## single Mo adatom on Au(111) with both in-plane lattice constants reduced by 1.5%
r²SCAN+rVV10 results
remark: this method missed its lab check on metal adatoms; one such structure, met by chance
adsorption energy relative to the gas-phase atom after incorporation into or restructuring of the surface: -3.460 eV